GGA-PBEsol predicts that VSiC₂ (#186) has a mass density of 3.962 g/cm3, an average nearest-neighbor distance of 1.901 Å, an a-axis lattice constant of 3.087 Å, a length of lattice vector c of 10.47 Å and a mean bond length between the V site and its 4 nearest neighbours of 1.944 Å.
LDA predicts that ordered Ge₁.₅Sn₁.₅N₄ (#174) ((0001) plane strained biaxially by -2.4%) has a theoretical bandgap energy of 0.7 eV.
GGA-PBE predicts that Al3As2PO12 (C2) (-0.8% uniaxial strain along [001]) has an a-axis lattice constant of 8.815 Å, a lattice parameter b of 5.166 Å, a length of lattice vector c of 11.27 Å, a mass density of 2.938 g/cm3, an average nearest-neighbor distance of 1.667 Å and a shortest O–neighbor distance in the first coordination shell of 1.537 Å.
BLYP gives LiZnPSe₄ (#82) an electron effective mass m* of 1.05 m_e.